Calculated properties

Q: What does r2SCAN+U give for Ba$_2$VO$_4$ (P2$_1$/c, monoclinic)?
A: The Debye mean of the sound speeds is 2.75 km/s, the highest sound speed in any direction is 5.22 km/s, the lowest sound speed in any direction is 2.07 km/s, the acoustic impedance of a polycrystal is 24.5 MRayl and the least lattice thermal conductivity at 300 K by Cahill's model is 0.73 W/(m K).

Q: What does DFT (r2SCAN) give for karrooite (MgTi2O5) (Cmcm)?
A: The Debye mean of the sound speeds is 5.21 km/s, the highest sound speed in any direction is 9.51 km/s, the lowest sound speed in any direction is 3.91 km/s, the acoustic impedance of a polycrystal is 32.3 MRayl and the least lattice thermal conductivity at 300 K by Cahill's model is 1.44 W/(m K).

Task: estimate the DFT (r2SCAN) result for zinc-blende AlAs.
Answer: Debye mean of the sound speeds 3.85 km/s, highest sound speed in any direction 6.45 km/s, lowest sound speed in any direction 2.88 km/s, acoustic impedance of a polycrystal 22.4 MRayl and least lattice thermal conductivity at 300 K by Cahill's model 0.80 W/(m K)

Q: What does DFT (r2SCAN) give for BaSr$_2$(PO$_4$)$_2$ (R$\bar{3}$m, rhombohedral)?
A: The Debye mean of the sound speeds is 3.36 km/s, the highest sound speed in any direction is 6.03 km/s, the lowest sound speed in any direction is 2.48 km/s, the acoustic impedance of a polycrystal is 26.9 MRayl and the least lattice thermal conductivity at 300 K by Cahill's model is 1.01 W/(m K).

Task: estimate the DFT (r2SCAN) result for Sc3GaS6 (R3).
Answer: Debye mean of the sound speeds 3.49 km/s, highest sound speed in any direction 6.67 km/s, lowest sound speed in any direction 2.61 km/s, acoustic impedance of a polycrystal 20.4 MRayl and least lattice thermal conductivity at 300 K by Cahill's model 0.82 W/(m K)

Q: What does DFT (r2SCAN) give for Na$_5$GaGe$_2$ (P2$_1$/m, monoclinic)?
A: The Debye mean of the sound speeds is 2.37 km/s, the highest sound speed in any direction is 4.95 km/s, the lowest sound speed in any direction is 1.52 km/s, the acoustic impedance of a polycrystal is 10.0 MRayl and the least lattice thermal conductivity at 300 K by Cahill's model is 0.49 W/(m K).

Task: estimate the DFT (r2SCAN) result for alpha-PbO2-type GeO$_2$.
Answer: Debye mean of the sound speeds 5.37 km/s, highest sound speed in any direction 8.82 km/s, lowest sound speed in any direction 4.43 km/s, acoustic impedance of a polycrystal 53.9 MRayl and least lattice thermal conductivity at 300 K by Cahill's model 1.61 W/(m K)

Task: estimate the r2SCAN+rVV10 result for B3 BeTe.
Answer: Debye mean of the sound speeds 3.20 km/s, highest sound speed in any direction 5.10 km/s, lowest sound speed in any direction 2.49 km/s, acoustic impedance of a polycrystal 24.5 MRayl and least lattice thermal conductivity at 300 K by Cahill's model 0.69 W/(m K)

Q: What does r2SCAN+rVV10 give for MgCd$_4$Se$_5$ (I$\bar{4}$, tetragonal)?
A: The Debye mean of the sound speeds is 1.89 km/s, the highest sound speed in any direction is 4.00 km/s, the lowest sound speed in any direction is 1.26 km/s, the acoustic impedance of a polycrystal is 19.5 MRayl and the least lattice thermal conductivity at 300 K by Cahill's model is 0.42 W/(m K).

Task: estimate the r2SCAN+U result for Mg$_3$NiO$_4$ (Pm$\bar{3}$m, cubic).
Answer: Debye mean of the sound speeds 5.98 km/s, highest sound speed in any direction 9.06 km/s, lowest sound speed in any direction 5.13 km/s, acoustic impedance of a polycrystal 39.0 MRayl and least lattice thermal conductivity at 300 K by Cahill's model 1.67 W/(m K)

Q: What does DFT (r2SCAN) give for orthorhombic CaHfO$_3$?
A: The Debye mean of the sound speeds is 4.22 km/s, the highest sound speed in any direction is 6.86 km/s, the lowest sound speed in any direction is 3.58 km/s, the acoustic impedance of a polycrystal is 46.1 MRayl and the least lattice thermal conductivity at 300 K by Cahill's model is 1.20 W/(m K).

Q: What does r2SCAN+rVV10 give for SrTh$_2$Te$_5$ (I4/mcm, tetragonal)?
A: The Debye mean of the sound speeds is 1.91 km/s, the highest sound speed in any direction is 3.63 km/s, the lowest sound speed in any direction is 1.53 km/s, the acoustic impedance of a polycrystal is 23.5 MRayl and the least lattice thermal conductivity at 300 K by Cahill's model is 0.35 W/(m K).

Q: What does DFT (r2SCAN) give for Sc5Co4Ag (P4/mmm) (remark: metallic, and in good metals electrons carry most of the heat)?
A: The Debye mean of the sound speeds is 3.49 km/s, the highest sound speed in any direction is 5.61 km/s, the lowest sound speed in any direction is 3.07 km/s, the acoustic impedance of a polycrystal is 31.3 MRayl and the least lattice thermal conductivity at 300 K by Cahill's model is 0.90 W/(m K).

Task: estimate the DFT (r2SCAN) result for Mg$_2$GaAsN$_4$ (Pmn2$_1$, orthorhombic).
Answer: Debye mean of the sound speeds 4.82 km/s, highest sound speed in any direction 8.37 km/s, lowest sound speed in any direction 3.62 km/s, acoustic impedance of a polycrystal 34.3 MRayl and least lattice thermal conductivity at 300 K by Cahill's model 1.36 W/(m K)

Task: estimate the r2SCAN+U result for Fe(SeO$_3$)F (P2$_1$/c, monoclinic).
Answer: Debye mean of the sound speeds 3.17 km/s, highest sound speed in any direction 6.99 km/s, lowest sound speed in any direction 2.34 km/s, acoustic impedance of a polycrystal 22.7 MRayl and least lattice thermal conductivity at 300 K by Cahill's model 0.99 W/(m K)

Q: What does r2SCAN+rVV10 give for ZnIn2SnP4 (I-4)?
A: The Debye mean of the sound speeds is 3.15 km/s, the highest sound speed in any direction is 5.50 km/s, the lowest sound speed in any direction is 2.30 km/s, the acoustic impedance of a polycrystal is 24.1 MRayl and the least lattice thermal conductivity at 300 K by Cahill's model is 0.67 W/(m K).

Task: estimate the DFT (r2SCAN) result for HfSi$_2$O$_6$ (C2/c, monoclinic).
Answer: Debye mean of the sound speeds 3.95 km/s, highest sound speed in any direction 6.95 km/s, lowest sound speed in any direction 3.08 km/s, acoustic impedance of a polycrystal 30.1 MRayl and least lattice thermal conductivity at 300 K by Cahill's model 1.16 W/(m K)

Q: What does r2SCAN+rVV10 give for CuZnGaTe$_3$ (Cm, monoclinic)?
A: The Debye mean of the sound speeds is 2.35 km/s, the highest sound speed in any direction is 4.22 km/s, the lowest sound speed in any direction is 1.70 km/s, the acoustic impedance of a polycrystal is 23.2 MRayl and the least lattice thermal conductivity at 300 K by Cahill's model is 0.48 W/(m K).

Task: estimate the DFT (r2SCAN) result for BaZn$_2$O$_3$ (Immm, orthorhombic).
Answer: Debye mean of the sound speeds 3.22 km/s, highest sound speed in any direction 5.96 km/s, lowest sound speed in any direction 2.24 km/s, acoustic impedance of a polycrystal 36.5 MRayl and least lattice thermal conductivity at 300 K by Cahill's model 0.99 W/(m K)

Q: What does r2SCAN+U give for zircon-type TmVO$_4$?
A: The Debye mean of the sound speeds is 3.38 km/s, the highest sound speed in any direction is 7.42 km/s, the lowest sound speed in any direction is 1.92 km/s, the acoustic impedance of a polycrystal is 37.7 MRayl and the least lattice thermal conductivity at 300 K by Cahill's model is 1.07 W/(m K).

Q: What does DFT (r2SCAN) give for ceria (CeO2) (Fm-3m)?
A: The Debye mean of the sound speeds is 3.65 km/s, the highest sound speed in any direction is 7.15 km/s, the lowest sound speed in any direction is 2.79 km/s, the acoustic impedance of a polycrystal is 45.9 MRayl and the least lattice thermal conductivity at 300 K by Cahill's model is 1.09 W/(m K).

Q: What does r2SCAN+D3 give for Sc$_2$TeS$_2$ (P$\bar{3}$m1, trigonal)?
A: The Debye mean of the sound speeds is 2.70 km/s, the highest sound speed in any direction is 5.86 km/s, the lowest sound speed in any direction is 1.68 km/s, the acoustic impedance of a polycrystal is 21.3 MRayl and the least lattice thermal conductivity at 300 K by Cahill's model is 0.65 W/(m K).

Q: What does r2SCAN+rVV10 give for Ag$_2$SnSe$_2$S (Cmc2$_1$, orthorhombic)?
A: The Debye mean of the sound speeds is 1.58 km/s, the highest sound speed in any direction is 3.79 km/s, the lowest sound speed in any direction is 1.22 km/s, the acoustic impedance of a polycrystal is 18.7 MRayl and the least lattice thermal conductivity at 300 K by Cahill's model is 0.38 W/(m K).

Q: What does DFT (r2SCAN) give for LiNbO3-type MgSnO$_3$?
A: The Debye mean of the sound speeds is 4.63 km/s, the highest sound speed in any direction is 7.44 km/s, the lowest sound speed in any direction is 4.10 km/s, the acoustic impedance of a polycrystal is 41.9 MRayl and the least lattice thermal conductivity at 300 K by Cahill's model is 1.36 W/(m K).